Within PBE0-D3(BJ)//ωB97X-D3(BJ), the gas-phase dissociative ionization e⁻ + GeCl2(NMe2) → GeCl(NMe2) + Cl⁺ + 2 e⁻ (remark: not checked against measurements) is found to have a thermochemical threshold energy at 0 K of 15.07 eV.

The band of the O-H stretch of OH bonded to Hf (the highest in wavenumber of 3 such; one mode per cell) at the reacting site before the step Hf-O-H* + SiCl4 → Hf-O-SiCl3* + HCl (earlier: HfCl4 binds at O-H and loses Cl as HCl, then H2O replaces the grafted group's Cl with OH, releasing HCl (three times)) on hydroxylated (101) face of α-cristobalite SiO₂ with 4.9 OH nm⁻² present as single silanols (1.6 nm² cell) was studied in GGA-PBEsol (remark: such values missed their lab check in r2SCAN+rVV10), where its harmonic wavenumber equals 3828 cm-1.

Within r²SCAN, a Ga atom (bonded to 4 O; 3.63 Å from the defect) at interstitial H (charge -1; as H on metal; nearest metals In at 1.8 Å, In at 2.8 Å, Ga at 3.0 Å, Zn at 3.2 Å and In at 3.3 Å) in amorphous InGaZnO₄ with a low mass density of 5.24 g cm⁻³ (remark: not checked against measurements; a learned potential made the glass; usually not the lowest form at this charge; includes a lasting rearrangement of the glass; without the cell's charged background, about 0.2 eV higher per unit of positive charge; with the core hole its sign may differ) is found to have an initial-state Ga 1s binding-energy shift (relative to its element's mean in the defect-free film) of 0.12 eV and an initial-state Ga 1s binding-energy shift (relative to the same atom without the defect) of 0.05 eV.

Dicarbonyl(methylcyclopentadienyl)(nitrosyl)molybdenum adsorbed on pristine Co(0001) (0.84 nm² cell) was studied in RPBE//r2SCAN+rVV10 (remark: not checked against measurements), where its molecular adsorption energy (negative if bound) equals -0.34 eV.

the gas-phase dissociative ionization e⁻ + Ru(PhEt)(C4H6) → Ru(C4H6) + PhEt⁺ + 2 e⁻ (PhEt: ethylbenzene, ligand: butadiene) was studied in ωB97M-V//ωB97X-D3(BJ) (remark: not checked against measurements), where its thermochemical threshold energy at 0 K equals 11.64 eV.

Within r2SCAN-D4/SMD//B3LYP-D4, the aqueous cleavage of the Si-H bond of SiH(SiH3)2-H (a cluster model of silicon) by water (helped by F⁻) (3 further explicit waters, etchant at 1 mol/L, associative path) (remark: this method missed its lab check) is found to have a Gibbs energy of the reactant complex relative to the separated reactants (25 °C) of 28.7 kJ/mol, a Gibbs energy of the first transition state relative to the separated reactants (Si-O forms and 2 H transfers, 25 °C) of 89.0 kJ/mol, a Gibbs energy of the intermediate relative to the separated reactants (adduct, 25 °C) of 92.3 kJ/mol, a Gibbs energy of the second transition state relative to the separated reactants (Si-H breaks and 2 H transfers, 25 °C) of 95.1 kJ/mol and a Gibbs energy of the product complex relative to the separated reactants (25 °C) of -28.1 kJ/mol.

Co dissolved in NbC (niobium carbide) (Fm3̄m) (rich limits set by the pure elements or spontaneous vacancies, ignoring other compounds) was studied in optB86b-vdW on r2SCAN geometries (remark: the same calculation in r2SCAN missed its lab check; this route is in doubt), where its equilibrium activation energy of diffusion by Nb vacancies, from its most stable site (Nb-rich) equals 7.56 eV, its equilibrium activation energy of diffusion by C vacancies, from its most stable site (Nb-rich) equals 2.37 eV, its equilibrium activation energy of diffusion by Nb vacancies, from its most stable site (C-rich) equals 7.19 eV and its equilibrium activation energy of diffusion by C vacancies, from its most stable site (C-rich) equals 2.49 eV.

Within ωB97X-D3(BJ), gaseous SiCl(OEt) (name: chloro(ethoxo)silicon) is found to have a Si-Cl distance of 2.114 Å, a Si-O distance of 1.624 Å and a Cl-Si-O angle of 103 degrees.

Within HSE06-D3(BJ)//r2SCAN+rVV10, the reaction O-H* + Ru(PhEt)(Et-chd) → O-Ru(PhEt)(Et-chd·H)* (Ru(PhEt)(Et-chd) = (1-ethyl-1,4-cyclohexadiene)(ethylbenzene)ruthenium) on W native oxide, modeled as a-WO₃ with 4.1 OH/nm² (1.46 nm² cell) (remark: r2SCAN+rVV10 missed its lab check on barriers; a higher saddle may lie on the way; a lower path may exist; an electron probably moves on adsorption; crowded by its periodic images; its electronic state is in doubt; may be too low, as electrons probably enter the slab's coarsely sampled conduction band; one patch of a glass that a learned potential made; the adsorbed molecule is an ion) is found to have an activation barrier (from the adsorbed state) of 1.36 eV.

gaseous W(C2Me2)(CO)4 (name: (2-butyne)tetracarbonyltungsten) was studied in ωB97X-D3(BJ), where its zero-point energy equals 3.267 eV.

one added water molecule (whole or as two hydroxyls) in amorphous In-Zn oxide (In:Zn = 1:5) (mean over sites beside voids) was studied in HSE (remark: a learned potential made the glass; not checked against measurements, and a related check on crystals missed), where its energy as two hydroxyls less that as the whole molecule equals -0.92 eV.

Within r2SCAN-D4//ωB97X-D3(BJ), the gas-phase dissociative ionization e⁻ + GaHEt2 → GaEt2⁺ + H + 2 e⁻ (remark: not checked against measurements) is found to have a thermochemical threshold energy at 0 K of 9.14 eV.